Simulation summary

Task: estimate the DFT-r2SCAN result for WNiP6 (C2/m).
Answer: ρ 5.44 g/cm3, energy relative to competing phases 214 meV per atom, cohesive energy (E_coh) 4.25 eV per atom and DOS(EF) 0.41 per eV per atom